According to HSE06+D3, InGa7Te2Se6 (space group P3m1) (+2.4% biaxial strain in the (0001) plane, other dimensions held) has an average nearest-neighbor distance of 2.526 Å, a minimum first-shell distance around Ga of 2.452 Å and a distance from gallium to the furthest atom in its first coordination sphere of 2.632 Å. According to r²SCAN, V5Ru3 (space group P4/mmm) (+2.25% biaxial strain in the (001) plane, other dimensions held) has an average nearest-neighbor distance of 2.610 Å, a minimum first-shell distance around Ru of 2.624 Å and a distance from ruthenium to the furthest atom in its first coordination sphere of 2.631 Å. According to r²SCAN, CsY5S8 (space group C2/m, monoclinic) (fixed CsIn5S8 cell) has an average nearest-neighbor distance of 2.692 Å and a mean radius of the first coordination shell around the yttrium site of 2.673 Å. At the GGA-PBEsol level, PdPtBi2O8 (space group P2/m, monoclinic) (+1% (100) biaxial strain, out-of-plane dimension fixed) shows an average nearest-neighbor distance of 2.036 Å, a minimum first-shell distance around O of 1.971 Å and a distance from oxygen to the furthest atom in its first coordination sphere of 2.388 Å. At the r²SCAN level, Sr2GeO4 (space group Fddd, orthorhombic) (uniaxial [100] strain of +1.6%, laterally clamped) shows an average nearest-neighbor distance of 1.980 Å, a minimum first-shell distance around O of 1.775 Å and a distance from oxygen to the furthest atom in its first coordination sphere of 1.775 Å. At the r²SCAN level, WMo11 (space group Immm, orthorhombic) (shear strain of +3.6% between the [001] and [010] directions) shows an average nearest-neighbor distance of 2.685 Å, a minimum first-shell distance around W of 2.691 Å and a distance from tungsten to the furthest atom in its first coordination sphere of 2.779 Å. According to HSE06, Sr5Bi2OTe (space group P4/mmm, tetragonal) (fixed Sr5Bi2OSe cell) has an average nearest-neighbor distance of 2.955 Å and a mean distance between the tellurium site and the 2 closest atoms of 3.149 Å. At the r²SCAN level, MoRu6Co3 (space group P3m1) (+3% biaxial strain in the (10-10) plane, other dimensions held) shows an average nearest-neighbor distance of 2.609 Å, a minimum first-shell distance around Ru of 2.617 Å and a distance from ruthenium to the furthest atom in its first coordination sphere of 2.766 Å. According to r²SCAN, Hf3Ge2 (space group P4/mbm, tetragonal) (-3.6% (001) biaxial strain, out-of-plane dimension fixed) has an average nearest-neighbor distance of 2.611 Å, a minimum first-shell distance around Ge of 2.504 Å and a distance from germanium to the furthest atom in its first coordination sphere of 2.788 Å. According to r²SCAN, YNiAl3 (space group Pnma, orthorhombic) (uniaxial [010] strain of +1.5%, laterally clamped) has an average nearest-neighbor distance of 2.529 Å, a minimum first-shell distance around Y of 3.030 Å and a distance from yttrium to the furthest atom in its first coordination sphere of 3.337 Å. According to r²SCAN, Co2B (space group P63/mmc, hexagonal) (fixed Pt2B cell) has an average nearest-neighbor distance of 2.138 Å and a mean distance between the cobalt site and the 3 closest atoms of 2.138 Å. At the r²SCAN level, Nb5CuAl4 (space group P4/mmm) (+1.6% biaxial strain in the (110) plane, other dimensions held) shows an average nearest-neighbor distance of 2.816 Å, a minimum first-shell distance around Cu of 2.777 Å and a distance from copper to the furthest atom in its first coordination sphere of 2.832 Å. At the r²SCAN level, BC2V6 (space group R-3, rhombohedral) (+1% (0001) biaxial strain, out-of-plane dimension fixed) shows an average nearest-neighbor distance of 2.043 Å, a minimum first-shell distance around B of 2.083 Å and a distance from boron to the furthest atom in its first coordination sphere of 2.083 Å. According to GGA-PBEsol, YFeSn (space group P4/nmm) (on the lattice of YFeGe) has an average nearest-neighbor distance of 2.606 Å and a mean distance between the tin site and the 4 closest atoms of 2.489 Å. According to GGA-PBEsol, MnNi2 (space group Pnma, orthorhombic) (fixed MnPd2 cell) has an average nearest-neighbor distance of 2.619 Å and a mean distance between the nickel site and the 12 closest atoms of 2.713 Å. According to r²SCAN, BaLa5Se8 (space group I-4, tetragonal) (fixed BaLa5S8 cell) has an average nearest-neighbor distance of 2.977 Å and a mean distance between the selenium site and the 9 closest atoms of 3.163 Å.